- (100) surface of molybdenum, initially bare, with 2.5 sulfur atoms added per square nanometer, recoil ejection of Mo from the surface, kick along the outward normal to the Mo atom, which has 9 Mo-Mo and 1 Mo-S bonds to the surface and lies 0.98 Å below the highest atom, 0.79 nm² cell at 0 K, one trajectory after a recoil of 7.046 eV: r²SCAN molecular dynamics Mo kinetic energy perpendicular to the surface at 15.13 fs 5.85 eV, Mo kinetic energy perpendicular to the surface at 31.7 fs 4.45 eV, Mo kinetic energy perpendicular to the surface at 47.5 fs 3.37 eV, Mo kinetic energy perpendicular to the surface at 69.68 fs 2.31 eV, Mo kinetic energy perpendicular to the surface at 95.03 fs 1.55 eV, Mo kinetic energy perpendicular to the surface at 124.76 fs 1.04 eV